[r2SCAN+U] orthorhombic SrCuO2: formation energy = -1.99 eV/atom
[TASK] AgInSiSe4 (space group I-4): calculated excess of the least direct gap over the band gap in TASK = 0.23 eV
[HSE06] Dy2ScAlO6 (space group P2_1/c) (remark: 4f levels left out): calculated least direct gap = 6.49 eV
[r2SCAN+rVV10 with the gap of HSE06, with independent particles] enargite-type Cu3PS4: film's extinction coefficient k at 193 nm = 1.13, film's refractive index n at 193 nm = 2.50
[r2SCAN] BeTi(BO3)2 (space group R-3): volume = 8.0 Å³/atom
[r2SCAN+U] K2GaV3O10 (space group Pna2_1): bulk modulus = 65 GPa
[r2SCAN] PbRh2TiO6 (space group C2/m): bulk modulus = 102 GPa
[r2SCAN+rVV10] chalcopyrite BeSnN2: volume = 10.9 Å³/atom
[r2SCAN] AlSbO4 (space group Cmmm), temperature: 300: lattice thermal conductivity along c at 300 K by the Boltzmann equation in r2SCAN = 58.38 W/(m K)
[r2SCAN] ScTi2VB8 (space group Fmmm): phonon-limited resistivity at 300 K along the best direction in r2SCAN = 9.38 μΩ cm, ratio of the highest to the lowest resistivity by direction in r2SCAN = 1.16, phonon-limited resistivity at 77 K by Ziman's formula in r2SCAN = 0.38 μΩ cm, rise of the phonon-limited resistivity with temperature at 300 K in r2SCAN = 0.516 % per K, Drude lifetime of the electrons at 300 K in r2SCAN = 42.5 fs, plasma energy in r2SCAN = 3.35 eV
[r2SCAN] Ta2NbRh (space group Fm-3m): volume = 16.6 Å³/atom
[HSE06+D3] (NO)(PF6) (space group P1): calculated band gap = 4.69 eV
[r2SCAN+rVV10] Li2H (space group Pbcn): width of the clear window above the lowest plasmon = 0.00 eV, width of the hyperbolic range of photon energy = 0.01 eV, chroma C* = 27, lightness L* = 59, redness a* = 21, yellowness b* = 16
[HSE06] Sr3PbO4 (space group Fmm2): calculated band gap = 3.38 eV
[r2SCAN] Ca6AgIn2 (space group P4_2/mnm): volume = 31.4 Å³/atom
[HSE06] (NO)(AsF6) (space group Pa-3): calculated least direct gap = 5.02 eV
[r2SCAN] Ba13La2Ti16O48 (space group R3m): volume = 12.9 Å³/atom
[DD-RSH-CAM with spin-orbit coupling] MgGeP2 (space group P-4m2): calculated band gap = 1.12 eV [experimental value: MgGeP2 (sphalerite, F-43m): band gap 2.0 eV]
[r2SCAN] Nb2B (space group Cmcm): magnetic moment = 0.00 μB/atom
[PBEsol, quasi-harmonic to first order] MnCoB2 (space group Pmn2_1): mean linear thermal expansion at 300 K by PBEsol = 6.5 10⁻⁶/K, mean linear thermal expansion from 300 to 1000 K by PBEsol = 8.0 10⁻⁶/K, mean Grüneisen parameter at 300 K by PBEsol = 1.49, thermal pressure coefficient at 300 K by PBEsol = 5.76 MPa/K
[r2SCAN+rVV10] SnBi2Sb2 (space group P3m1): spin polarisation of the current, negative for the minority spin = 0.00 %, root-mean-square Fermi velocity = 6.50 10⁵ m/s, lowest plasma frequency of any direction = 2.98 eV, resistivity times mean free path = 35.0 10⁻¹⁶ Ω m², resistivity times mean free path, along the best axis = 34.0 10⁻¹⁶ Ω m², resistivity times mean free path, along the worst axis = 37.3 10⁻¹⁶ Ω m²
[r2SCAN+rVV10] Rb2AgVSe4 (space group Ibam): shear modulus = 11 GPa, Young's modulus = 29 GPa
[r2SCAN+U] PtVO4 (space group Pc): density = 8.39 g/cm³, energy above competing phases = 63 meV/atom
[r2SCAN] MgHf2N3 (space group C2/m), (131) surface: surface energy = 1.45 J/m2
[HSE06, with r2SCAN's spin-orbit correction] K2NiF4-type Ba2SnO4, wavelength: 193, thickness: 2000, diameter: 80, bias: 5, gap: HSE06, bands: semilocal: calculated band gap in the photodiode = 4.45 eV
[r2SCAN+rVV10] NaGeNbO5 (space group Cc): shear modulus = 45 GPa, Young's modulus = 115 GPa
[r2SCAN] LiBePS4 (space group I-4): magnetic moment = 0.00 μB/atom
[r2SCAN] C40 TiSi2: width of the hyperbolic range of photon energy = 0.00 eV, chroma C* = 5, lightness L* = 73, redness a* = 4, yellowness b* = 3, least plasma energy over polarisations = 4.39 eV
[optB86b-vdW] RhP2 (space group Pa-3): density = 5.96 g/cm³, energy above competing phases = 153 meV/atom, states at Fermi level = 0.65 per eV per atom [experimental value: RhP2 (arsenopyrite, P21/c): density 6.12 g/cm³ (298 K)]
[anisotropic Eliashberg theory in r2SCAN] Mg6B2N (space group P-6m2), spin-orbit: if heavy: superconducting temperature by anisotropic Eliashberg theory in r2SCAN, with any correction for spin-orbit coupling = 32.2 K
[HSE06 with spin-orbit coupling where it matters, averaged at 300 K, over all directions] ZnAl2SnN4 (space group I-42m): mean hole mass in HSE06 = 1.05 mₑ
[r2SCAN+rVV10] BaTeF6 (space group P2_1): density = 5.26 g/cm³, cohesive energy = 4.31 eV/atom